Calculated properties

LaYCo (space group Immm) by GGA-PBEsol => min. optical phonon freq. at Γ (imag. as negative) 56.36 cm^-1
KZn2BS3Cl2 (space group R32) by r2SCAN+D3(BJ)-ATM => min. optical phonon freq. at Γ (imag. as negative) -25.46 cm^-1, ε_∞ (isotropic average) 3.767, long-wavelength refractive index n_∞ averaged over polarisation directions 1.941, n_e − n_o -0.230
Pd2SrBaAs2 (space group P-3m1) by GGA-PBEsol => min. optical phonon freq. at Γ (imag. as negative) 61.44 cm^-1, phonon resistivity ρ_ph perpendicular to c at T = 300 K 31.35 μΩ-cm, λ_e-ph 0.697
strontium hexafluoroplumbate(IV) (SrPbF6) (space group R-3), with the lattice vectors of SrSnF6 by SevenNet-l3i5 (machine-learned potential) => min. optical phonon freq. at Γ (imag. as negative) 75.14 cm^-1